Calculated properties

PBEsol at r2SCAN's lattice run on low quartz (silicon dioxide), hydrogen in an interstitial position neighboring nitrogen replacing oxygen, charge 0, C1 symmetry, local vibrational mode: the 2nd highest of 3, a bend or wag of H across its bond to N (remark: may lie within the host's longitudinal optical band) finished: harm. freq. = 1214 cm⁻¹